Computed values

AuCd-type PtMo, Au(Pt) defect, with 25% gold / r2SCAN / DOS within ~0.4 eV of EF 0.654 states/eV per atom
Ga₃AsSb₂ (space group #156), Sb(As)[0] defect, supercell size: 24 atoms / PBE (remark: doubtful) / DOS within ~0.4 eV of EF 0.051 states/eV per atom